Calculated properties

r2SCAN+rVV10 run on Al2Se3 (#109) finished: elastic constant C11 = 75.6 GPa, elastic constant C12 = 13.4 GPa, elastic constant C13 = 12.0 GPa, elastic constant C33 = 47.4 GPa, elastic constant C44 = 21.0 GPa, elastic constant C66 = 7.4 GPa
DFT-r2SCAN run on Co5Al3 (#65) finished: elastic constant C11 = 289 GPa, elastic constant C12 = 140 GPa, elastic constant C13 = 140 GPa, elastic constant C22 = 370 GPa, elastic constant C23 = 60.0 GPa, elastic constant C33 = 371 GPa